Simulation summary

According to r2SCAN meta-GGA, CeTmS3 [#11] has a nearest-neighbour Tm–S distance of 2.60 Å and a nearest-neighbour Ce–S distance of 2.83 Å.
According to r2SCAN meta-GGA, HoRh2B2C [#139] has a nearest-neighbour B–C distance of 1.49 Å, a nearest-neighbour Rh–B distance of 2.17 Å and a nearest-neighbour Ho–C distance of 2.66 Å.
According to r2SCAN meta-GGA, Sc2PdAu [#123] has a nearest-neighbour Sc–Pd distance of 2.87 Å and a nearest-neighbour Sc–Au distance of 2.92 Å.
According to r2SCAN+U, SrCo(AsO4)(OH) [#19] has a nearest-neighbour H–O distance of 0.97 Å, a nearest-neighbour As–O distance of 1.69 Å, a nearest-neighbour Co–O distance of 1.97 Å and a nearest-neighbour Sr–O distance of 2.48 Å.
According to r2SCAN+rVV10, Cs3SbSe4 [#62] has a nearest-neighbour Sb–Se distance of 2.48 Å and a nearest-neighbour Cs–Se distance of 3.48 Å.
At the r2SCAN+rVV10 level, TaMoSb [#129] shows a nearest-neighbour Ta–Mo distance of 2.78 Å and a nearest-neighbour Mo–Sb distance of 2.83 Å.
According to r2SCAN meta-GGA, Na3ScNp2S6 [#12] has a nearest-neighbour Sc–S distance of 2.63 Å, a nearest-neighbour Np–S distance of 2.80 Å and a nearest-neighbour Na–S distance of 2.88 Å.
At the r2SCAN meta-GGA level, MoRh2Al8 [#71] shows a nearest-neighbour Rh–Al distance of 2.58 Å and a nearest-neighbour Mo–Al distance of 2.61 Å.